rev-vdW-DF2 run on H2 adsorbed on the clean Ni(111) surface, molecularly adsorbed at 1.20 per nm² (remark: partly dissociated, with a bond stretched by over 18%; at best metastable, as a reacted form is lower in r2SCAN+rVV10) finished: shortest interfacial H-Ni bond, adsorbate H to substrate Ni = 1.60 angstrom